First-principles data

| Crystal | Case | Theory | Remark | log10(reaction probability per collision from the gas) at 300 °C, site blocking by the layer ignored |
|---|---|---|---|---|
| reaction Ru(tmm)(CO)3* → Ru(CH2C(CH)CH2)(CO)3* + H* on Ru(0001) precovered with 10.1 O per nm² | 1.59 nm² cell, tmm: trimethylenemethane | harmonic transition-state theory on RPBE//rev-vdW-DF2 | may be too fast, as any rise to the separated fragments isn't counted | -25.8 |
| the reaction SiH4* → SiH3* + H* on Mo(110) precovered with 3.6 Br per nm² | 1.12 nm² cell | harmonic transition-state theory on r2SCAN+rVV10//rev-vdW-DF2 | the same calculation in rev-vdW-DF2 missed its lab check on clean surfaces' barriers | 0.0 |
| reaction Rh(C2H4)2(Cp)* → Rh(cyclo[CCHCHCHCH])(C2H4)2* + H* on Rh(111) precovered with 5.1 H per nm² | 1.57 nm² cell | harmonic transition-state theory on r2SCAN+rVV10//rev-vdW-DF2 | the same calculation in rev-vdW-DF2 missed its lab check on clean surfaces' barriers; any barrier to entering the layer is left out; the slab's lower magnetic state isn't used; may be too fast, as any rise to the separated fragments isn't counted | 0.0 |